{"formula": "hydrogen-terminated Si(001)-2×1 surface", "case": "neutral Sb atom on Si's site, lateral cell size 2.36 nm²", "xc": "r²SCAN+rVV10", "mean length of the Sb atom's bonds to the host (in the second atomic layer) [Å]": 2.61, "mean length of the Sb atom's bonds to the host (in the top atomic layer, without that site's H) [Å]": 2.63}